DFT results

When the band of the O-H stretch of hydrogen-bonded OH bonded to Si (the higher in wavenumber of 2 such; one mode per cell) at the reacting site before the step O-Mo(NMe2)3* → O-MoH(NMe2)2* + MeN=CH2 (earlier: Mo(NMe2)4 binds at O-H and loses NMe2 as HNMe2) on OH-terminated α-cristobalite SiO2(101) with 4.9 single Si-OH groups per nm² (cell covering 1.6 square nanometres) is calculated with r²SCAN+rVV10 (remark: such values missed their lab check in r2SCAN+rVV10), the harmonic wavenumber is 3544 cm-1 and the harmonic wavenumber with D in place of H is 2582 cm-1.